First-principles data

We ran vdW-DF2 on AlBiO4 [P3121] and found that its enthalpy of formation is -1.81 eV/atom.
We ran GGA-PBEsol on LuSc2InN4 [Pmmm] and found that its bulk modulus B0 is 197 GPa.
When BaCu2GeS3Se [P1] (-2% biaxial strain in the (100) plane) is calculated with GGA-PBEsol, the frequency of the lowest Γ-point optical mode (negative values denote imaginary frequencies) is 38.18 cm⁻¹.
When NaCN [Pnma] is calculated with GGA-PBEsol, the static dielectric constant κ is 2.9. Experiment gives NaCN (Fm-3m) a static permittivity of 7.55 (293 K, at 0.1 MHz).
When Mo2TiC3 [I4/mmm] is calculated with PET-OMAD-S (machine-learned potential) (remark: without LO-TO splitting), the highest optical phonon frequency at Γ is 669 cm⁻¹.
We ran r²SCAN on ZnSiPAs [Cc] and found that its enthalpy of formation is -0.34 eV/atom.
When SrMgCuZn [R3m] is calculated with HSE, the frequency of the lowest Γ-point optical mode (negative values denote imaginary frequencies) is 73.07 cm⁻¹.
We ran MACE-MPA-0 (machine-learned potential) on ZnIn2SnO6 [R3] (ε_[0001] = +2.4%, uniaxial) and found that its strain energy per atom is 3.315 meV/atom and its σ_uniaxial (tensile > 0) is 3.530 GPa.